Calculated properties

TiFeCoGe in P4/nmm (spin-paired calculation) was studied in DFT (r2SCAN), where its density equals 8.23 g/cm³, its cohesive energy equals 4.79 eV/atom and its states at Fermi level equals 0.58 per eV per atom.
Within DFT (PBE), FeAu2Be in P4mm is found to have a formation energy of -0.09 eV/atom.
SrCa2Zr2O7 in Cmc2_1 (compare: mixture) was studied in PBE against the same mixture, where its energy in PBE above the mixture of its competing phases equals 17 meV per atom.
Within DFT (r2SCAN), BaSrRh3Au in R3m is found to have a volume of 20.4 Å³/atom.
Within r²SCANh, AgCoSeCl in I2_12_12_1 is found to have a magnetic moment of 0.00 μB/atom.
B2 OsSi was studied in DFT (PBE), where its shear modulus equals 128 GPa and its Young's modulus equals 336 GPa.
Within DFT (r2SCAN), ThZrCo4 in R3m is found to have a density of 10.23 g/cm³ and a cohesive energy of 5.14 eV/atom.
Within DFT (r2SCAN), 9R-CsCoF3 is found to have a largest atomic moment of 2.62 μB, a magnetisation of 0.00 T and a lead of parallel spins over the best other order of -15 meV per magnetic atom.